Simulation summary

Within r2SCAN, Nb2Co2InSb [I-42d] is found to have a square root of the c-axis mean-square displacement (MSD) of Nb at 298 K of 0.061 Å, a root-mean-square displacement of niobium perpendicular to the c axis at 298 K of 0.061 Å, a square root of the c-axis mean-square displacement (MSD) of Co at 298 K of 0.063 Å, a root-mean-square displacement of cobalt perpendicular to the c axis at 298 K of 0.062 Å, a square root of the c-axis mean-square displacement (MSD) of In at 298 K of 0.065 Å and a root-mean-square displacement of indium perpendicular to the c axis at 298 K of 0.066 Å.